When the Hf–O scission reaction between HF and a water-solvated hafnium silicate cluster (Hf(OSiH3)2(OH)-OSiH3) (1 M etchant, 3 more waters treated explicitly, bond from the metal to the incoming group forms first) is calculated with ωB97M-V/SMD//B3LYP-D4 (remark: this method missed its lab check; includes the metal's uptake of water; the metal may hold too few waters; forms with a further bridge, which can be much lower, were left out), the electronic energy of the product complex relative to the separated reactants is -136.0 kJ/mol. When the aqueous-phase reaction of HF and H3O⁺ with the Si cluster model SiH(SiH3)(OH)-SiH3 that breaks the Si–Si bond (3 more waters included explicitly, 1 mol dm⁻³ etchant with its components already associated, proceeds associatively) is calculated with ωB97M-V/SMD//B3LYP-D4 (remark: this method missed its lab check), the electronic energy of the product complex relative to the separated reactants is -151.9 kJ/mol. When the aqueous cleavage of the Si-Si bond of Si(SiH3)(OH)2-SiH3 (a cluster model of silicon) by HF2⁻ (6 further explicit waters, etchant at 1 mol/L, associative path) is calculated with ωB97M-V/SMD//B3LYP-D4 (remark: this method missed its lab check), the electronic energy of the product complex relative to the separated reactants is -161.8 kJ/mol. When the aqueous cleavage of the Si-O bond of Si(OH)F2-OH by F⁻ with NH4⁺ (3 more waters included explicitly, 1 mol dm⁻³ etchant with its components already associated, proceeds associatively) is calculated with ωB97M-V/SMD//B3LYP-D4 (remark: this method missed its lab check), the electronic energy of the product complex relative to the separated reactants is -46.7 kJ/mol. We ran ωB97M-V/SMD//B3LYP-D4 on rupture of the Si-O bond in the BSG cluster model Si(OH)3-OB(OH)2 by 2HF (aq) (3 more waters included explicitly, 1 mol dm⁻³ etchant with its components already associated, proceeds associatively) (remark: this method missed its lab check) and found that its electronic energy of the product complex relative to the separated reactants is -61.5 kJ/mol. We ran ωB97M-V/SMD//B3LYP-D4 on the aqueous cleavage of the Sn-O bond of Sn(OH)3-OSn(OH)2CH3 (a cluster model of a tin-oxo resist) by water (pure-water hydrolysis, 3 explicit water molecules added) (remark: this method missed its lab check; includes the metal's uptake of water; the metal may hold too few waters; forms with a further bridge, which can be much lower, were left out) and found that its electronic energy of the product complex relative to the separated reactants is -101.0 kJ/mol. We ran ωB97M-V/SMD//B3LYP-D4 on the aqueous cleavage of the Si-N bond of the silicon oxynitride cluster model Si(OSiH3)3-NHSiH3 by HF2⁻ with NH4⁺ (3 more waters included explicitly, 1 mol dm⁻³ etchant with its components already associated, proceeds associatively) (remark: this method missed its lab check) and found that its electronic energy of the product complex relative to the separated reactants is -101.3 kJ/mol. When the aqueous cleavage of the Si-O bond of Si(OH)3-OAs(OH)2 (a cluster model of arsenic-doped oxide) by HF2⁻ with NH4⁺ (3 more waters included explicitly, 1 mol dm⁻³ etchant with its components already associated, proceeds associatively) is calculated with ωB97M-V/SMD//B3LYP-D4 (remark: this method missed its lab check), the electronic energy of the product complex relative to the separated reactants is -71.1 kJ/mol. We ran ωB97M-V/SMD//B3LYP-D4 on cleavage of the Si-Si linkage in the Si cluster model SiH3-SiH3 by aqueous F⁻ (microsolvated with 1 extra H2O, 1 mol·L⁻¹ etchant, associative (via adduct)) (remark: this method missed its lab check; with so few waters the separated reactants lie too high, so the etchant seems too reactive) and found that its electronic energy of the product complex relative to the separated reactants is -108.4 kJ/mol. We ran ωB97M-V/SMD//B3LYP-D4 on the aqueous cleavage of the Ge-Ge bond of Ge(OH)3-GeH3 (a cluster model of germanium) by NH2O⁻ (3 further explicit waters, etchant at 1 mol/L, associative path) (remark: this method missed its lab check) and found that its electronic energy of the product complex relative to the separated reactants is -86.5 kJ/mol. When Ge–O bond cleavage in Ge(OH)3-OSiH3, a cluster model of oxidized SiGe, via acidic hydrolysis with H3O⁺ in aqueous solution (plus 6 explicit H2O, etchant conc. 1 M, proceeding associatively) is calculated with ωB97M-V/SMD//B3LYP-D4 (remark: this method missed its lab check; probably too high, as the hydronium must stay beside the bond), the electronic energy of the product complex relative to the separated reactants is -44.7 kJ/mol.